DFT results

tetragonal KAlGeO4 (space group I-4, no. 82) was studied in SOGGA11 (remark: without LO-TO splitting), where its top zone-centre optical mode equals 906 cm⁻¹.

Within r2SCAN meta-GGA, hexagonal YNi3Cu2 (space group P6/mmm, no. 191) (-0.75% biaxial strain in the (0001) plane) (remark: without LO-TO splitting) is found to have a top zone-centre optical mode of 312 cm⁻¹.